Calculated properties

hydroxylated (101) face of α-cristobalite SiO2 with 4.9 OH nm⁻² present as single silanols, band of the O-H stretch of OH bonded to Si (one mode per cell) at the reacting site after the step O-SiMe3* + SiCl4 → O-SiCl3* + SiMe3Cl (earlier: SiMe3(NMe2) binds at O-H and loses NMe2 as HNMe2), 1.6 nm² per periodic cell / HSE06-D3(BJ) (remark: not checked against measurements; the product may have lower forms) / infrared intensity per cell for polarization perpendicular to the surface: 48 km/mol